At the r2SCAN+D4 level, a 2D form of strontium iodide SrI₂ (R3̄m) (1L) shows a hole conductivity effective mass (directional harmonic mean) of 0.763 m0.

At the PBEsol level, zircon-type ScVO4 (I41/amd) shows a hole conductivity effective mass (directional harmonic mean) of 3.671 m0, a Voigt–Reuss–Hill shear modulus of 45.69 GPa, an aggregate Young's modulus Y (VRH) of 125.2 GPa, a single-crystal elastic constant C11 of 269.7 GPa, a single-crystal elastic constant C12 of 86.53 GPa and a single-crystal elastic constant C13 of 109.3 GPa.